Calculated properties

With r²SCAN+D3(BJ), we obtain for InGaSSe (Pm) a mean electron effective mass of 0.17 electron masses.

With PBEsol, we obtain for AgSn (P21/m) a volume of 21.2 Å³ per atom.

With r2SCAN, we obtain for MnGaP2O8 (C2) a formation energy of -2.25 eV per atom.

Calculations on Pd2Si3 (P63/mmc) with rMS-RPBEl yield a formation energy of -0.30 eV per atom.

Calculations on SnHfO3 (R3m) with PET-OMAD-S (machine-learned potential) yield a shear modulus (Hill average) of 55.35 GPa, a Young's modulus (Hill average) of 145.1 GPa, an elastic constant C11 of 243.6 GPa, an elastic constant C12 of 122.3 GPa, an elastic constant C13 of 75.75 GPa and an elastic constant C33 of 160.4 GPa.

With PET-OMat-S (machine-learned potential), we obtain for Sn5SSe3Te (R3m) (at the lattice parameters of Ge5SSe3Te) (remark: without LO-TO splitting) a highest zone-center phonon frequency of 230 cm⁻¹.

Calculations on AuGaSTe (Cc) with r2SCAN yield a calculated band gap of 1.85 eV.

With PBEsol, we obtain for La3Au3BiSbPH3 (R3) a hole mass (harmonic mean over directions) of 0.203 m_e, a shear modulus (Hill average) of 42.06 GPa, a Young's modulus (Hill average) of 107.4 GPa, an elastic constant C11 of 160.3 GPa, an elastic constant C12 of 61.73 GPa and an elastic constant C13 of 49.75 GPa.

Calculations on Pb2CdO2I2 (C2/m) with GW (G₀W₀@r²SCAN) yield a calculated band gap of 3.00 eV.

With DD-r²SCANH, we obtain for BaCuBSe3 (C2/m) a calculated smallest direct gap of 2.201 eV.

Calculations on 3R-NbSe2 (R3m) with rVV10 yield a density of states within about 0.2 eV of the Fermi level of 0.994 states/eV per atom and a mean Fermi velocity of 2.236 10⁵ m/s.

With PBEsol, we obtain for TaPdGe (P-62m) a calculated band gap of 0.00 eV.

With PBEsol, we obtain for Ta2Ru3IrAl2 (P4mm) a lowest optical phonon at the zone centre (negative if imaginary) of 68.58 cm⁻¹.

With PBEsol, we obtain for CdZnGeO4 (Imma) a lowest optical phonon at the zone centre (negative if imaginary) of 59.48 cm⁻¹.

With r2SCAN, we obtain for AlBiO3 (C2/m) ((001)-plane biaxial strain: +2%) (remark: without LO-TO splitting) a highest zone-center phonon frequency of 652 cm⁻¹.

Calculations on B5N3Sb2 (Imm2) with r2SCAN (remark: doubtful) yield a refractive index at 589 nm of 1.331.